First-principles data

## pristine Co(0001), full inhibitor layer of butanal (bound by butanal → C4H7O* + ½ H2), grafting density 6.1 molecules/nm², 1.47 nm² simulation cell
r²SCAN+rVV10 results
remark: this method missed its lab check on layers' densities and losses
average reaction energy per molecule: -0.88 eV
ΔE for re-adding the most weakly bound molecule to the layer: -0.89 eV

## Al-doped HfO2/SiO2 bilayer on the Si(001) substrate, O atom (bonded to 1 Si at 1.63 Å and 2 Hf at 2.20 to 2.24 Å; 0.6 Å into the amorphous SiO2 from the SiO2/HfO2 interface nearest the channel's lower face) in a stack
PBEsol ΔSCF on HSE06 geometries results
remark: atoms' shifts narrowly missed their lab check; one small model of the interface
ΔBE(O 1s) vs. the interior mean of the a-SiO2 on the channel's top surface: -0.31 eV
O 1s binding energy shift due to initial-state effects, relative to the line averaged over the interior of the amorphous SiO2 film on the channel's upper side: 0.43 eV
total minus initial-state O 1s core-level shift, both relative to the mean line inside the amorphous SiO2 on the channel's upper face: -0.74 eV

## gas-phase reaction O3 → O2 + O
PBE0-D3(BJ) results
remark: not checked against measurements
reaction enthalpy at 298 K: 71.8 kJ/mol
reaction entropy ΔS at T = 298 K and p = 1 bar: 128 J/(mol K)

## CH3C(O)NCH2* → CH3C(O)NCH* + H* on Ni(111)
harmonic transition-state theory on RPBE//rev-vdW-DF2 results
log10 of the forward rate constant in s⁻¹ at 200 °C: 6.1
log10 of the forward rate constant in s⁻¹ at 300 °C: 7.3
log10 of the forward rate constant in s⁻¹ at 400 °C: 8.2
log10 of the reverse rate constant in s⁻¹ at 300 °C, per site at unit coverages: 7.8
log₁₀ of the surface reaction probability per collision from the gas phase at 300 °C: -4.6